First-principles data

## cubic TaWCr₄ (space group F-43m)
DFT (r2SCAN) results
unit-cell parameter a: 6.829 angstrom

## hexagonal LaMn₃Ge₂ (space group P6₃/mmc)
DFT (r2SCAN) results
remark: doubtful; without LO-TO splitting
highest optical phonon frequency at Γ: 257 cm⁻¹

## orthorhombic La₂Zn₂Al₃ (space group Cmcm), substitutional yttrium impurity at the lanthanum site (12-fold site), x_Y = 25%
DFT (r2SCAN) results
unit-cell parameter a: 4.513 angstrom
lattice constant b: 19.28 angstrom
length of lattice vector c: 7.157 angstrom
average distance from the impurity site to the 12 nearest atoms: 3.208 angstrom
per-atom volume change ΔV/V_0: -3.044 %

## (010) monoclinic Ba₂AgIn₂ surface (space group C2/m), film 5.2 angstroms in thickness
hybrid DFT (HSE06) results
computed energy band gap: 0.00 eV

## tetragonal ordered Sr₀.₇₅Ca₀.₂₅FeO₃ (space group P4/mmm), substitutional ruthenium impurity at the iron site, 1 out of 8
r2SCAN+rVV10 results
remark: doubtful: it includes the strain energy of another functional's geometry
substitutional energy: 1.17 eV

## In3SbS6 (space group P21/m), Hf substituting for Sb, 1 in 4
r2SCAN+rVV10 results
substitutional energy: -3.14 eV

## monoclinic MnRu₂RhGa₂ (space group C2/m)
DFT (r2SCAN) results
remark: not the ground state
ρ: 10.25 g/cm3
average nearest-neighbour interatomic distance: 2.574 angstrom
unit-cell parameter a: 8.481 angstrom
lattice constant b: 6.015 angstrom
length of lattice vector c: 6.693 angstrom
angle between the a and c axes of the conventional cell: 108.6 °

## trigonal LaNiO₆At (space group P312), neutral interstitial fluorine, supercell size: 27 atoms
LDA+U results
M_tot per cell: 0.926 μ_B
largest on-site spin moment: 0.122 μ_B

## orthorhombic Sc₆Zn₂Cd₃Si (space group Amm2)
N12 results
remark: doubtful: it includes the strain energy of another functional's geometry
heat of formation: -0.35 eV atom⁻¹

## monoclinic SrLa₃Pd₄As₄ (space group C2/m)
vdW-DF results
remark: doubtful: it includes the strain energy of another functional's geometry
heat of formation: -1.17 eV atom⁻¹

## cubic FeNi₂O₄ (space group Fd-3m), substitutional magnesium impurity at the nickel site, x_Mg = 25%
DFT (r2SCAN) results
spin polarization near the Fermi level: 98.18 %

## trigonal NiSe (space group P-3m1), free-standing 2D crystal, 1L
PBEsol+DMFT results
computed energy band gap: 0.00 eV

## ZrNb3CN3 (space group P3m1), (11-20) surface, 7.6 Å film
DFT-PBEsol results
surface energy per unit area: 3.03 J m⁻²

## rhombohedral CoSi₃₁ (space group R3), pair in the close arrangement
DFT-PBEsol results
remark: doubtful: the moment doesn't fit the electron count, so bands are partly filled on this k-mesh
M_tot per cell: 1.252 μ_B
largest on-site spin moment: 0.946 μ_B

## (110) cubic CuZnAs surface (space group F-43m), film 10.1 angstroms in thickness
DFT (r2SCAN) results
surface energy per unit area: 0.82 J m⁻²

## SrHgO2, (11-20) film, about 12 Å thick
DFT-PBEsol results
unit-cell parameter a: 6.611 angstrom
lattice constant b: 6.678 angstrom
average nearest-neighbour interatomic distance: 2.085 angstrom
distance between the outermost atomic planes: 9.399 angstrom

## monoclinic Nb₂O₃ (space group C2/c), substitutional tantalum impurity at the niobium site, x_Ta = 12.5%
PBEsol+DMFT results
largest persistent d-electron local moment in the paramagnet: 0.091 μ_B
maximum instantaneous local moment of a d shell: 1.511 μ_B

## monoclinic HfWS₄ (space group P2₁)
DFT-PBEsol results
minimum optical phonon frequency ω_min at the Γ point (imaginary modes negative): 71.54 cm⁻¹

## (11-20) trigonal BaOsFeO₆ surface (space group P312), film 10.2 angstroms in thickness
DFT (r2SCAN) results
ionization potential (IP): 5.29 eV

## (100) orthorhombic Au₂Ag₃Cu₂ surface (space group Cmmm), film 10.2 angstroms in thickness
EAM (force field) results
surface energy per unit area: 1.12 J m⁻²

## orthorhombic K₂BC₃N₃ (space group Fdd2)
DFT (LDA) results
computed energy band gap: 2.50 eV

## orthorhombic Mn₃B₄ (space group Immm)
hybrid DFT (HSE06) results
N(E) within ~0.2 eV of E_F: 0.200 states/eV per atom
spin polarization near the Fermi level: -0.46 %
largest on-site spin moment: 2.843 μ_B
measured: ordered moment = 2.92 μB (powder, for Mn, Mn at 2(c) site, neutron diffraction)

## monoclinic ordered ZnS₀.₄Se₀.₂Te₀.₄ (space group Cm), neutral sulfur-site vacancy (site 1 of 2), 30-atom supercell, elemental reference states
DFT (r2SCAN) results
E_form: 3.94 eV

## NaSO4 (space group P-1), (001) surface, 11.5 Å film
DFT (LDA) results
remark: doubtful: it includes the strain energy of another functional's geometry
surface energy per unit area: 0.35 J m⁻²